Calculated properties

Crystal & Space group & System & Method & Remark & Result \\
\hline
a-In–Ga–Zn–O with cation ratio In:Ga:Zn = 1:2:1 & - & Ga atom (bonded to 4 O at 1.80 to 1.86 Å), quenched structure 8, no defects & r²SCAN with semicore states & such values missed their lab check; a learned potential made the glass & ⁷¹Ga QCC (C_Q) -15.5 MHz \\
reaction NiCp(NO)* → Ni(Cp)* + NO* on Al/Ni-terminated NiAl(110) precovered with 2.1 CH3CH(CH2)CH3 per nm² & - & lateral cell area: 0.94 nm² & harmonic transition-state theory on r²SCAN+rVV10//rev-vdW-DF2 & the same calculation in rev-vdW-DF2 missed its lab check on clean surfaces' barriers; may be too fast, as any rise to the separated fragments isn't counted & log10 of the forward rate constant in s⁻¹ at 200 °C 3.7; log10 of the forward rate constant in s⁻¹ at 300 °C 5.4; log10 of the forward rate constant in s⁻¹ at 400 °C 6.6; log10 of the reactive sticking probability at 300 °C, assuming no blocking by the layer 0.0 \\
β-silicon nitride & P63/m, no. 176 & P-on-Si substitution paired with a Mg-on-Si substitution, charge +1, spin 1, about C1 symmetry, nucleus: Si with 4 N at 1.72 to 1.74 Å, 1.74 Å from the atom with the most spin & PBEsol on HSE06 geometries & - & Voronoi atomic spin population ρ 0.003 electrons \\
(001)-oriented polar orthorhombic Hf0.5Zr0.5O2 (space group Pca2_1) between short-circuited tantalum-terminated TaN(111) electrodes & - & 8 cation planes thick, ordered alloy, rock-salt TaN strained to fit the film, abrupt single-domain model, polarization counted from cubic fluorite, with 1/2 O added and 1/2 H added for each outermost cation at its top interface, polarized away from the top interface & PBEsol on r²SCAN+rVV10 geometries & not checked against measurements; an electrode reconstructed; a band edge may be pinned at the Fermi level; an electrode reconstructed in the reference capacitor & top-contact Schottky barrier for electrons minus that of the stoichiometric contact -0.63 eV \\